Computed values

| crystal | space group | system | functional | remark | substitution energy E_sub [eV] |
|---|---|---|---|---|---|
| LiCaUF8 (lithium calcium uranium fluoride) | I-4, No. 82 | Ti atom occupying a U lattice site (Ti(U)), substituted fraction x = 1/4 | DFT-PBEsol | doubtful | 2.42 |
| Zn3V2O8 | Cmce | Ti substituting for Zn (site 2 of 2), 1 in 6 | mBEEF | doubtful: it includes the strain energy of another functional's geometry | -3.08 |
| Zr2TiS3Se3 | - | Sn substituting for Zr (next to 3 S and 3 Se) in a sheet, 1 in 6 | r²SCAN+rVV10 | - | 4.04 |
| AgCu7 intermetallic | Fmmm, No. 69 | Li atom occupying an Ag lattice site (Li(Ag)), substituted fraction x = 1/4 | DFT (LDA) | doubtful: it includes the strain energy of another functional's geometry | -0.53 |
| TiNb3Mo4 intermetallic | Pmmm, No. 47 | Ta atom occupying a Nb lattice site (Ta(Nb)) (site 1 of 2), substituted fraction x = 1/12 | PET-OMat-S (machine-learned potential) | - | -0.16 |
| CsRb2Ag3Bi2 intermetallic | R-3m, No. 166 | Pt atom occupying an Ag lattice site (Pt(Ag)), substituted fraction x = 1/12 | optB86b-vdW | doubtful: it includes the strain energy of another functional's geometry | 0.55 |
| orthorhombic silver aluminate | - | Ru atom occupying an Ag lattice site (Ru(Ag)), substituted fraction x = 1/8 | GAM | doubtful: it includes the strain energy of another functional's geometry | 2.72 |
| W3MoS5Te3 | P1, No. 1 | P atom occupying a S lattice site (P(S)) (site 4 of 5), substituted fraction x = 1/10 | DFT (LDA) | doubtful: it includes the strain energy of another functional's geometry | 1.77 |
| 6R-tantalum disulfide | - | Ce atom occupying a Ta lattice site (Ce(Ta)) (site 2 of 2), substituted fraction x = 1/8 | LDA+SOC | doubtful: it includes the strain energy of another functional's geometry | 0.76 |
| TiFe3C | Pm-3m | W substituting for Ti, 1 in 8 | rMS-RPBEl | doubtful: it includes the strain energy of another functional's geometry | 1.75 |
| Cu3Au-type MnPt3 | - | Li atom occupying a Mn lattice site (Li(Mn)), substituted fraction x = 1/8 | DFT-r2SCAN | - | 0.45 |
| Al2C | P63/mmc | Hg substituting for Al, 1 in 36 | r²SCAN+SOC | - | 2.20 |
| Sr2TaNb4O9 (strontium tantalum niobium oxide) | P4/mmm, No. 123 | C atom occupying an O lattice site (C(O)) (next to 2 Ta), substituted fraction x = 1/18 | DFT-r2SCAN | - | 5.29 |
| Ag3SiTe4 | I-42m, No. 121 | Ga atom occupying a Si lattice site (Ga(Si)), substituted fraction x = 1/5 | vdW-DF2 | doubtful: it includes the strain energy of another functional's geometry | -0.54 |
| Mg6TiO8 (magnesium titanium oxide) | Fm-3m, No. 225 | Na atom occupying a Mg lattice site (Na(Mg)), substituted fraction x = 1/24 | r²SCAN+rVV10 | - | 4.68 |
| CaTiSb2 | R-3m | Nb substituting for Ti, 1 in 7 | DFT-PBEsol | - | 0.99 |